DFT results

H diffusion along the Σ3 (111)[1-10] symmetric tilt grain boundary in fcc Rh by r2SCAN meta-GGA (remark: this method missed its lab check) -> ΔE_seg (reference: most stable solute site in bulk Rh, negative = segregation favored) 0.00 eV